When the second intermediate that forms as water, with the help of NH3, splits the Si–N bond of the silicon nitride model cluster Si(NHSiH3)2(NH2)-NH2 in aqueous solution (3 further explicit waters, etchant at 1 mol/L, associative path; at this point: adduct) is calculated with B3LYP-D4/C-PCM, the Si-N bond distance (bond to the leaving group) is 2.134 Å, the internuclear separation R(Si–O) of the new bond is 1.679 Å and the angle of the new bond relative to the bond to the leaving group is 86 deg. When TS1 for aqueous HO2⁻ oxidation of the Si-Si bond in the silicon cluster Si(SiH3)F2-SiH3 (2 further explicit waters, etchant at 1 mol/L, multistep oxidation; at this point: Si-O forms) is calculated with B3LYP-D4/C-PCM, the internuclear distance of the scissile Si–Si bond to the leaving group is 2.369 Å, the magnitude of the imaginary frequency ν‡ is 62 cm^-1, the Si···O distance for the bond being formed is 2.530 Å and the ∠(incoming group···central atom–leaving group) is 178 deg. When the recoil ejection of Hf from the surface of fluorinated monoclinic HfO2(001), with 7.6 bridging F per nm² (kick 25° from the outward normal at a random open azimuth to the Hf atom, which has 4 Hf-O and 2 Hf-F bonds to the surface and lies 1.13 Å below the highest atom, 1.06 nm² cell at 0 K) is calculated with PBEsol on r²SCAN geometries (remark: not checked against measurements), the E_removal (neutral Hf to infinite separation, unrelaxed) is 25.34 eV. We ran r²SCAN+rVV10 on the reaction O-SiH2(SiH3)* + NH3 → O-SiH2(NH2)* + SiH4 (co-reactant's ligand exchange; following O-H* + Si3H8 → O-SiH2(SiH3)* + SiH4; the grafted Si is bonded to one O of the surface) on (101) face of α-cristobalite (SiO2) bearing 4.9 single silanols (≡Si–OH) per square nanometre (simulation cell of area 1.63 nm²) (remark: so low a frequency is only rough) and found that its transition-state ν_imag (lower bound) is 199 cm^-1.